DFT results

| compound | symmetry | system | method | remark | result |
|---|---|---|---|---|---|
| Sc2RhIn8 | P4/mmm | In_i^{×}, 33-atom cell, from the pure elements | SCAN+rVV10 | doubtful: it includes the strain energy of another functional's geometry | energy of formation 2.19 eV |
| CoB | I41/amd | (110) surface, 4.1 Å film | r²SCAN | - | work function φ 5.26 eV |
| Mn3AlTe6 | P1 | Sb_Te (next to 5 Mn), 1 in 18 | r²SCAN | - | DOS within ~0.4 eV of EF 0.417 states/eV per atom; spin polarization near the Fermi level 34.78 %; net spin magnetic moment per cell 34.3 μB; maximum local spin moment 3.907 μB |
| ScAgSn | P-6m2 | - | HSE06 | - | computed energy gap 0.00 eV |